Calculated properties

DFT-r2SCAN predicts that Mo substituting for Ti at the coherent interface of C54 TiSi2(001) with O-terminated α-quartz SiO2(0001) (one solute atom per 0.59 nm², matched at 1:1 surface cells, rotated by 0.1°, SiO2 strained by -2.9% and -3.4%, with a the shortest axis and c the longest) (remark: not checked against measurements; an idealized interface, with no sites tried inside the SiO2; the host has moments that may be an artifact; the conductor would break within itself first; the fracture surfaces are metastable; the bare oxygen-rich face may have a lower form) has a free-surface segregation energy from a substitutional site in bulk TiSi2 (negative if bound), solute on the TiSi2 fracture surface of 0.00 eV.